At the r2SCAN level, Ga-site Be at the (11-20) prism-plane stacking fault in gallium nitride (P6_3mc) (with a shift of 1/2[1-101], charge -1) (remark: not checked against measurements) shows a segregation energy (on the site nearest the fault plane, negative if bound) of -0.073 eV.
At the RPBE on r2SCAN geometries level, titanium on an aluminum site at an antiphase domain boundary lying on (110) in nickel monoaluminide (Pm-3m) (with a shift of 1/2[1-11], after sliding sideways from the ideal structure) (remark: not checked against measurements) shows a segregation energy (on the site nearest the fault plane, negative if bound) of -0.091 eV.
According to rev-vdW-DF2, the CoSi(100) slab with one Ta atom substituted at the Co site 3.0 Å below its Co/Si-terminated surface (remark: this method missed its lab check on pure metals) has a segregation energy (from the like site 4.3 Å deep, negative if this site is favored) of -0.56 eV.
At the BEEF-vdW on rescaled rev-vdW-DF2 geometries level, substitutional C on the Ni site 0.7 Å below the Ni-terminated δ-Ni2Si(100) surface (axes b < a < c, C relaxes off the site) (remark: the same calculation in rev-vdW-DF2 missed its lab check on pure metals) shows a segregation energy (from the like site 3.8 Å deep, negative if this site is favored) of -0.43 eV.
According to HSE06 on r2SCAN geometries, C_As at the (111) intrinsic stacking fault in indium arsenide (F-43m) (charge -1) (remark: not checked against measurements) has a segregation energy (on the site nearest the fault plane, negative if bound, from the side of the polar fault on which the guest's energy is lower) of 0.034 eV and a segregation energy (on the lowest site near the fault, negative if bound, from the side of the polar fault on which the guest's energy is lower) of 0.007 eV.
At the PBEsol on r2SCAN geometries level, Ni on Ru's site at the top of the slip by 1/3[-12-10] on (10-10) in Ru (P63/mmc) (remark: not checked against measurements; the reference site may not be converged) shows a segregation energy (on the site nearest the fault plane, negative if bound) of -0.087 eV and a segregation energy (on the lowest site near the fault, negative if bound) of -0.231 eV.
At the RPBE on rescaled rev-vdW-DF2 geometries level, a single Br-for-Ir substitution 0.6 Å under the terminating Si plane of IrSi(011) (axes b < a < c, Br relaxes off the site) (remark: the same calculation in rev-vdW-DF2 missed its lab check on pure metals; metastable, as the impurity lies lower away from the site; reference state: a whole plane shifted sideways, so it may depend on the slab's size; reference state: metastable, as a structure with a displaced host atom lies lower) shows a segregation energy (from the like site 3.5 Å deep, negative if this site is favored) of -3.89 eV.
According to r2SCAN, P_N at the (0001) I2 stacking fault in indium nitride (P6_3mc) (charge 0) (remark: not checked against measurements) has a segregation energy (on the site nearest the fault plane, negative if bound) of -0.124 eV and a change in the fault energy per 1% of sites (estimated for a dilute random solution) of -1.7 mJ/m².